{"formula": "W (tungsten)", "sg": "Im-3m", "case": "zirconium replacing tungsten at the pure edge (1/2)⟨111⟩ dislocation, b = 1/2⟨111⟩, ξ ∥ ⟨112⟩, (110) glide plane, defect repeated periodically every 7.7 Å along the line", "xc": "GGA-PBEsol", "distance from Zr to its nearest atom (at the core) [Å]": 2.78, "Löwdin charge of Zr (at the core) [e]": 0.03, "distance of its best site from the core's centre [Å]": 1.7, "excess Voronoi volume of its best site in the clean core [%]": 16.7}
{"formula": "Rh", "sg": "Fm-3m", "case": "Zr on Rh's site at the 1/2⟨110⟩ edge dislocation, Burgers vector 1/2⟨110⟩, line along ⟨112⟩, glide plane (111), one defect per 9.3 Å of line", "xc": "GGA-PBEsol", "distance from Zr to its nearest atom (in the bulk) [Å]": 2.7, "Löwdin charge of Zr (in the bulk) [e]": 0.13}